Within HSE06, Ag5Pb2O6 (P-31m) (crystal structure from r2SCAN) is found to have a mean Fermi velocity of 7.27 ×10⁵ m/s.
BaIn2 (Imma) (relaxed using the r2SCAN functional, a the shortest axis and c the longest) was studied in PBEsol, where its mean Fermi velocity equals 5.84 ×10⁵ m/s.
CaPtGa (Pnma) (relaxed using the r2SCAN functional, b the shortest axis and c the longest) was studied in HSE06, where its mean Fermi velocity equals 6.58 ×10⁵ m/s.
Within HSE06, MgGa2 (Pbam) (r²SCAN meta-GGA geometry, axes labelled b, a, c from longest to shortest) is found to have a mean Fermi velocity of 9.09 ×10⁵ m/s.
Within r2SCAN with spin–orbit coupling, ZrPdSb (Pnma) (relaxed using the r2SCAN functional, b the shortest axis and c the longest) is found to have a mean Fermi velocity of 3.48 ×10⁵ m/s.
alpha-zirconium monosilicide (Pnma) (r2SCAN-optimized geometry with lattice parameters b < c < a) was studied in HSE06, where its mean Fermi velocity equals 5.94 ×10⁵ m/s.
CuSe2 (Pnnm) (r2SCAN structure, axes c < a < b) was studied in r2SCAN with spin–orbit coupling, where its mean Fermi velocity equals 6.00 ×10⁵ m/s.
Within PBEsol, Ba3Pb5 (Cmcm) (relaxed using the r2SCAN functional, b the shortest axis and c the longest) is found to have a mean Fermi velocity of 3.61 ×10⁵ m/s.